DFT results

With LDA, we obtain for an antiparallel bilayer of HfSe2 sliding from AbC AcB to AbC BaC stacking (sites lettered from the bottom, anions in capitals) (remark: the same calculation in r2SCAN+rVV10 missed its lab check) a shear soliton width (Frenkel-Kontorova model) of 4.54 nm.

Calculations on an antiparallel-stacked HfS2 bilayer (interlayer sliding, AbC AcB → AbC BaC) (-2% in-plane biaxial strain, sites labeled bottom to top, uppercase for anions and lowercase for cations) with r2SCAN+rVV10 (remark: this method missed its lab check) yield a shear soliton width (Frenkel-Kontorova model) of 5.06 nm.

Calculations on parallel-stacked bilayer BN sliding from the Ab Bc to the Ab Ca configuration (+4% in-plane biaxial strain, sites labeled bottom to top, uppercase for anions and lowercase for cations) with optB86b-vdW (remark: the same calculation in r2SCAN+rVV10 missed its lab check; sensitive to the choice of valence shells) yield a shear soliton width (Frenkel-Kontorova model) of 6.21 nm.

Calculations on parallel-stacked bilayer MoS2 along the AbA BcB → AbA CaC sliding path (+4% in-plane biaxial strain, sites labeled bottom to top, uppercase for anions and lowercase for cations) with r2SCAN+rVV10 (remark: this method missed its lab check) yield a shear soliton width (Frenkel-Kontorova model) of 3.56 nm.